Formula  Symmetry  Theory  Remark  Calculated bandgap [eV]
As3Cd2PSi2  C2  HSE06  -  1.7
Ga2OSc4  Fd-3m  r2SCAN  -  0.0
InSb2Te4  R-3m  r2SCAN  -  0.0
GeK2O15Si6  Cc  DD-RSH-CAM with spin-orbit coupling  -  9.4
Gd2Te3  Pnma  HSE06  -  0.5
AsSSc  P21/m  HSE06  -  0.0
Cr4GaSe8  F-43m  HSE06  -  0.0
NZr4  P-3m1  r2SCAN  -  0.0
HfO5Y2  Pnma  DD-r2SCANH with spin-orbit coupling  -  5.6
Al5Co2  P63/mmc  r2SCAN  -  0.0
S4SnSr2  Pnma  HSE06  -  3.6
TiNb3O6  R-3  HSE06  -  1.4
LaScS3  Pnma  DD-r2SCANH with spin-orbit coupling  -  3.0
Ge2O7Sc2  Fd-3m  evGW0  -  7.0
Cu2SSe3SiZn  Cm  HSE06  -  1.8
triclinic CaGe2O5  -  r2SCAN+rVV10  -  3.5
Cl5DyK2  Pnma  HSE06  4f levels left out  6.4
elpasolite F6GaNaRb2  -  HSE06  -  8.5
Na2ZrTeO6  P21/c  HSE06  -  4.7
AuGaLi2  F-43m  r2SCAN  -  0.0
chalcopyrite AlLiTe2  -  r2SCANh  -  3.2
Mg2VO4  I41/amd  HSE06  -  2.4
ClNSi  Pca21  GW (G0W0@r2SCAN)  -  8.3
F2OSb4Sr8  I4/mmm  r2SCAN+rVV10  -  1.3